## SrCaSeS [R3m], evaluated at temperature T = 300 K
r2SCAN+rVV10 results
κL along a: 7.5 W/m·K
lattice thermal conductivity κl in the b direction: 7.5 W/m·K
lattice thermal conductivity along the c axis: 7.0 W/m·K

## BaSrAl4O8 [Imm2]
DFT (r2SCAN) results
mean vibrational wavenumber of the Ba sublattice: 86 cm⁻¹
mean vibrational wavenumber of the Sr sublattice: 139 cm⁻¹
mean vibrational wavenumber of the Al sublattice: 491 cm⁻¹
mean vibrational wavenumber of the O sublattice: 466 cm⁻¹